Computed values

HSE06 predicts that Mg2SbPO6 (Cmcm, No. 63) (remark: doubtful: it includes the strain energy of another functional's geometry) has a heat of formation of -2.4 eV per atom.

HSE06 gives NbWO4 (Cmmm, No. 65) (remark: doubtful: it includes the strain energy of another functional's geometry) a heat of formation of -2.2 eV per atom.